{"formula": "OH-terminated amorphous Al2O3 (7.2 OH nm⁻²)", "case": "C atom (in a molecule with no bond to the surface; bonded to H, 2 C and Ru; one of 5 alike) of intact adsorbed (2,4-dimethylpentadienyl)(ethylcyclopentadienyl)ruthenium, surface coverage 0.90 nm⁻²", "xc": "r2SCAN on r2SCAN+rVV10 geometries", "remark": "one small patch, and a learned potential made the glass; the surface is metastable, as it has a lower form", "ground-state Bader charge of C [e]": -0.14, "QTAIM charge of C in the presence of the core hole, including the hole's charge [e]": -1.19, "Bader electron gain ΔN of the adsorbate in response to core ionization (overestimates the transferred charge)": 0.07, "max–min spread in initial-state C 1s chemical shifts among like atoms [eV]": 0.21}
{"formula": "4H-SiC", "sg": "P6_3mc", "case": "Ge–F complex (Ge_{Si}–F_{i}), 4H polytype, charge -1, on the Si site with 4 C at 1.88 to 1.89 Å, atom: C with 3 Si at 1.83 to 1.93 Å, 1 Ge at 1.98 Å and 1 F at 2.27 Å, 2.0 Å from the defect", "xc": "r2SCAN", "ground-state Bader charge of C [e]": -2.40, "Bader charge difference Δq of C (defective minus pristine crystal) [e]": 0.37}
{"formula": "OH-terminated α-cristobalite SiO2(101) bearing 4.9 single Si–OH groups per square nanometer", "case": "C atom (in C5H14OSbSeSi; bonded to 2 H, O and C) of the adsorbed product of the step O-Sb(OEt)2* + Se(SiMe3)2 → O-Sb(OEt)(Se(SiMe3))* + SiMe3(OEt) (earlier: Sb(OEt)3 binds at O-H and loses OEt as EtOH), surface coverage 0.61 nm⁻²", "xc": "r2SCAN on r2SCAN+rVV10 geometries", "remark": "the product may have lower forms", "ground-state Bader charge of C [e]": 0.48}
{"formula": "OH-terminated amorphous HfO2 (6.7 OH nm⁻²)", "case": "C atom (bonded to 3 H and C; one of 3 alike) of intact adsorbed tBuOH, surface coverage 0.84 nm⁻²", "xc": "r2SCAN on r2SCAN+rVV10 geometries", "remark": "one small patch, and a learned potential made the glass", "ground-state Bader charge of C [e]": 0.02, "QTAIM charge of C in the presence of the core hole, including the hole's charge [e]": -1.11, "Bader electron gain ΔN of the adsorbate in response to core ionization (overestimates the transferred charge)": 0.09, "max–min spread in initial-state C 1s chemical shifts among like atoms [eV]": 0.44}